* fluorinated rutile SnO2 (110) facet with 9.3 × 10¹⁴ F atoms/cm², ligand transfer F* + Sn(acac)2 → acac* + SnF(acac), which hands acac to a top Sn atom (originally bonded to 5 O and 1 F), periodic surface cell, 1.29 nm² in area: HSE06-D3(BJ)//r2SCAN+rVV10 (remark: r2SCAN+rVV10 missed its lab check on barriers; a higher saddle may lie on the way; a lower path may exist; a structure isn't fully relaxed; crowded by its periodic images; its electronic state is in doubt; sensitive to the slab's thickness; the saddle may be that of another motion) activation barrier (from the adsorbed state) 2.95 eV, transition-state energy (relative to the separated reactants) -0.57 eV, reverse barrier (from the adsorbed products) 0.75 eV
* amorphous-phase TiSi2O6, reaction Ti-O + NH3 → Ti-NH2 + H-O of one molecule with one Ti-O bond, attack on the Ti of one TiO6 unit, at a 2.18 Å bond selected for a low-lying product, leaving O shared by 3 Ti at 92° and 98° to that bond: r2SCAN+rVV10 (remark: barely checked against measurements; a learned potential made the glass; other bonds change too; probably about 0.2 eV too low, to judge by coupled cluster on molecules; the search is unsure in glasses with a metal; includes the molecule's move from another atom, where it may react more easily) activation barrier (from the molecule's lowest state beside the bond) 1.15 eV
* β-Si3N4(0001) with 6.0 NH2 and 6.0 NH per nm², reaction N-H* + ZrCp(NMe2)3 → N-Zr(NMe2)3* + CpH (first ligand exchange), 1.50 nm² cell: r2SCAN+rVV10 (remark: this method missed its lab check on barriers; a higher saddle may lie on the way) activation barrier (from the adsorbed state) 2.03 eV, transition-state energy (relative to the separated reactants) 1.22 eV, reverse barrier (from the adsorbed products) 0.89 eV, overall barrier (largest rise from any state to a later one, desorption included) 2.03 eV
* otherwise H-terminated Si(001)-(2×1), reaction Si4H10(g) → Si2H5* + Si2H5* (dissociative adsorption) at neighbouring atoms of two dimers in one row (bare Si and bare Si), slab model with a 2.36 nm² lateral cell: rev-vdW-DF2//r2SCAN+rVV10 (remark: r2SCAN+rVV10 missed its lab check on barriers; a barrierless path may exist) activation barrier (from the adsorbed state) 0.32 eV, transition-state energy (relative to the separated reactants) -0.57 eV, reverse barrier 2.21 eV, overall barrier (largest rise from any state to a later one) 0.32 eV
* Cl-terminated Si0.5Ge0.5(100)-(2×1) with one Cl per dimer atom, etch step (*Ge)(*Si)GeCl2 + HCl(g) → (*Ge)GeCl3 + *SiH (HCl breaking the Ge-Si back bond; once the site has reacted with 1 HCl), Ge centre, initial d(Ge–Cl) = 2.17, 2.18 Å, d(Ge–Si) = 2.41 Å, d(Ge–Ge) = 2.45 Å, breaking the bond initially 2.41 Å long, 1.22 nm² cell: rev-vdW-DF2//r2SCAN+rVV10 (remark: r2SCAN+rVV10 missed its lab check on barriers; a lower path may exist; includes the strain of a crowded layer; one random arrangement of the alloy) activation barrier (from the adsorbed state) 1.58 eV, transition-state energy (relative to the separated reactants) 1.39 eV, reverse barrier 1.78 eV, overall barrier (largest rise from any state to a later one) 1.58 eV
* otherwise clean GaAs(001) surface in its c(4×4)α reconstruction, reaction Cl* + H* → HCl(g) (recombinative desorption) at the two atoms of one dimer (Ga-Cl and As-H), central member of a block of dimers, supercell area 1.28 nm²: RPBE//r2SCAN+rVV10 (remark: r2SCAN+rVV10 missed its lab check on barriers) activation barrier 1.03 eV, reverse barrier (from the adsorbed products) 0.38 eV, overall barrier (largest rise from any state to a later one, desorption included) 1.03 eV
* otherwise H-terminated Ge(001)-(2×1), reaction SiCl3* + H* → SiCl2* + HCl(g) (elimination from an adsorbed fragment; the group's Cl leaves with the other site's H, and its Si atom bonds to that site) at the two atoms of one dimer (Ge-SiCl3 and Ge-H), slab model with a 2.56 nm² lateral cell: HSE06-D3(BJ)//r2SCAN+rVV10 (remark: not checked against measurements) activation barrier 2.78 eV, reverse barrier (from the adsorbed products) 0.91 eV
* amorphous SiO2 with a surface concentration of 1.4 free –OH sites/nm², etch step (*O)SiF3 + HF(g) + NH3(g) → *OH + NH3(g) + SiF4(g) (HF breaking the last Si-O back bond, with NH3 as the proton's relay; once the site has reacted with 2 HF), initial coordination shell of the reacting Si: 3 F at 1.56, 1.57 and 1.58 Å plus 1 O at 1.59 Å, scissile bond 1.59 Å, supercell area 1.45 nm²: HSE06-D3(BJ)//r2SCAN+rVV10 with a CCSD(T) cluster correction (remark: r2SCAN+rVV10 missed its lab check on barriers; a barrierless path may exist; a higher saddle may lie on the way; one patch of a glass that a learned potential made; one site of one small amorphous model; the saddle covers only a later part of the step; the surface is metastable, as it has a lower form) activation barrier (from the start of the path) 0.40 eV, transition-state energy (relative to the separated reactants) -0.94 eV, overall barrier (largest rise from any state to a later one, desorption included) 1.43 eV
* clean Si0.75Ge0.25(001)-2×1, strained to the lattice of Si (−1.0%), reaction Se (adatom) + Si (top layer) → Se (top layer) + Si (adatom) (an adatom's exchange into the top layer), 2.36 nm² cell: rev-vdW-DF2//r2SCAN+rVV10 (remark: not checked against measurements; a bare dimer is flat rather than buckled in some state; one random arrangement of the alloy) activation barrier (largest rise from a minimum to a saddle) 1.58 eV, reverse barrier (largest rise from a minimum to a saddle) 1.33 eV
* hexagonal La2O3, clean (0001) surface, etch step *LaBr2 + HBr(g) → *LaBr2-Br + H (on 1 O), where Br is shared with La (HBr splitting its H-Br bond; once the site has reacted with 2 HBr), simulation box with 1.20 nm² in-plane area: rev-vdW-DF2//r2SCAN+rVV10 (remark: not checked against measurements; a barrierless path may exist; a lower path may exist; the saddle may be that of another motion) activation barrier (from the adsorbed state) 0.03 eV, transition-state energy (relative to the separated reactants) -0.30 eV, reverse barrier 1.73 eV
* zinc-blende ZnS(110), with one H2S for each top Zn, a third of them split into SH and H, reaction S-H* + TiCl4 → S-TiCl3* + HCl (first ligand exchange), 1.22 nm² cell: HSE06-D3(BJ)//r2SCAN+rVV10 (remark: r2SCAN+rVV10 missed its lab check on barriers; the reference surface relaxed to a lower form) activation barrier (from the adsorbed state) 0.78 eV, transition-state energy (relative to the separated reactants) -0.03 eV, reverse barrier (from the adsorbed products) 0.45 eV, overall barrier (largest rise from any state to a later one, desorption included) 0.78 eV
* fluorinated β-Ga2O3(010), with 2.9 terminal F and 8.7 bridging F per nm², etch step HCl(g) → Cl (on 1 Ga) + H (on 1 O) (HCl splitting its H-Cl bond, starting over Ga and O), 1.37 nm² cell: RPBE//r2SCAN+rVV10 (remark: not checked against measurements; the surface is metastable, as it has a lower form) activation barrier (from the adsorbed state) 0.52 eV, transition-state energy (relative to the separated reactants) 0.51 eV, reverse barrier 0.44 eV
* otherwise H-covered Ge(001)-2×1, reaction SiH2Cl2(g) → SiH2Cl* + Cl* (dissociative adsorption; SiH2Cl goes to the Ge atom and Cl to the Ga atom) at the two atoms of one dimer (bare Ge and bare Ga), 2.56 nm² cell: HSE06-D3(BJ)//r2SCAN+rVV10 with a ωB97M-V cluster correction (remark: r2SCAN+rVV10 missed its lab check on barriers) activation barrier (from the adsorbed state) 0.79 eV, transition-state energy (relative to the separated reactants) 0.13 eV, overall barrier (largest rise from any state to a later one) 0.79 eV
* a-Si2N2O (1.7 NH2 nm⁻², 3.4 OH nm⁻², 3.4 NH nm⁻²), etch step (*N)(*O)2SiF + HF(g) → (*N)(*O)SiF2 + *OH (HF breaking the Si-O back bond, with a neighbouring group of the surface as the proton's relay), reacting Si with initial Si–F 1.59 Å, Si–O 1.62 and 1.62 Å and Si–N 1.70 Å, 1.62 Å bond cleaved, 1.18 nm² supercell: HSE06-D3(BJ)//r2SCAN+rVV10 (remark: r2SCAN+rVV10 missed its lab check on barriers; its edge-sharing tetrahedra may be unusually reactive; one patch of a glass that a learned potential made; one site of one small amorphous model; the saddle may be that of another motion; the surface is metastable, as it has a lower form) activation barrier (from the adsorbed state) 2.00 eV, transition-state energy (relative to the separated reactants) 1.24 eV, reverse barrier 1.55 eV
* hydroxylated anatase TiO2(001) with 4.7 terminal OH/nm², reaction O-Ti(OMe)3* + H2O → O-Ti(OH)(OMe)2* + MeOH (co-reactant's ligand exchange; following O-H* + Ti(OMe)4 → O-Ti(OMe)3* + MeOH; the grafted Ti is bonded to one O and one OH of the surface), slab model with a 1.28 nm² lateral cell: r2SCAN+rVV10 (remark: this method missed its lab check on barriers; a higher saddle may lie on the way; the barrier may be largely the molecule's release from another site; the saddle covers only a later part of the step) activation barrier (from the adsorbed state) 0.84 eV, transition-state energy (relative to the separated reactants) 0.02 eV, overall barrier (largest rise from any state to a later one, desorption included) 1.44 eV
* amorphous-phase As2Se3, reaction As-Se + NH3 → As-NH2 + H-Se of one molecule with one As-Se bond, bond with min. E_TS among those tested: rev-vdW-DF2 on r2SCAN+rVV10 geometries (remark: barely checked against measurements; a learned potential made the glass; probably about 0.2 eV too low, to judge by coupled cluster on molecules) activation barrier (from the molecule's lowest state beside the bond) 1.10 eV